Calculated properties

According to a mean-field microkinetic model on optB88-vdW//rev-vdW-DF2 (worse than guessing on published processes), the thermal ALD cycle Ti(CH3)Cl3 → purge → SiH2Cl2 → purge for Ti5Si3 on the Si/Ti-terminated (0001) surface of Ti5Si3 (doses: 10 Pa for 2 s then 100 Pa for 10 s, with 5 s purges) (remark: this model missed its lab check; growth from the precursor alone may be false; the model has no sink for the precursor's carbon, so any that stays limits growth; some by-products' volatility is assumed; saturation is unsure, as dense layers rebuild the surface; no growth of Ti5Si3, with solid TiC favoured; that may be false, as this functional puts deposition too far uphill) has a net Si loading per cycle at T = 100 °C of 0.00 atoms/nm², a net Ti loading per cycle at T = 100 °C of 0.00 atoms/nm², a net Si loading per cycle at T = 200 °C of 0.00 atoms/nm², a net Ti loading per cycle at T = 200 °C of 0.00 atoms/nm², a net Si loading per cycle at T = 300 °C of -0.067 atoms/nm² and a net Ti loading per cycle at T = 300 °C of -0.11 atoms/nm².